Q: What does r2SCAN+rVV10 give for Li12Mg4Pd5Ge5Te3 [R3m]?
A: The incompressibility is 56 GPa.

Q: What does r2SCAN+U give for MgRh2TiO6 [R3]?
A: The incompressibility is 214 GPa.

Q: What does DFT-r2SCAN give for CaCuO3 [Pnma]?
A: The incompressibility is 161 GPa.

Task: estimate the DFT-r2SCAN result for TiSiO4 [Cmmm].
Answer: incompressibility 269 GPa

Q: What does DFT-r2SCAN give for La3MnN5 [I4/mcm]?
A: The incompressibility is 137 GPa.

Q: What does DFT-r2SCAN give for Ni3InSn2 [P6/mmm]?
A: The incompressibility is 125 GPa.

Q: What does DFT-PBEsol give for Ir4BeSi2 [Pnma]?
A: The incompressibility is 284 GPa.

Q: What does r2SCAN+rVV10 give for In4Bi3 [I-43d]?
A: The incompressibility is 50 GPa.

Q: What does DFT-r2SCAN give for Mn3RhPd2 [C2/m]?
A: The incompressibility is 149 GPa.

Q: What does DFT-r2SCAN give for K6CdTl6Pb6 [R-3]?
A: The incompressibility is 16 GPa.

Task: estimate the DFT-r2SCAN result for Cs2Co2PtTe6 [P21/c].
Answer: incompressibility 34 GPa

Q: What does DFT-r2SCAN give for Na5NiO4 [Pbca]?
A: The incompressibility is 45 GPa.